Cs2O (space group R-3m, rhombohedral), (11-20)-oriented surface, d_slab = 8.5 Å; DFT (LDA) (remark: doubtful: it includes the strain energy of another functional's geometry); surface formation energy: 0.20 J/m²
TiSi3C4 (space group P3m1, trigonal), (11-20)-oriented surface, d_slab = 4.7 Å; PET-OMAD-S+D3(BJ) (machine-learned potential); surface formation energy: 2.89 J/m²
bronze-phase TiO2, (100)-oriented surface, d_slab = 17.3 Å; SevenNet-0 (machine-learned potential); surface formation energy: 0.72 J/m²; vs measured: TiO2 (rutile, P42/mnm): mean surface energy = 2.2 J/m² (surface enthalpy)
Cs3HBr2 (space group P-6m2), (11-20) surface, 4.9 Å film; PET-OMat-S (machine-learned potential); surface formation energy: 0.10 J/m²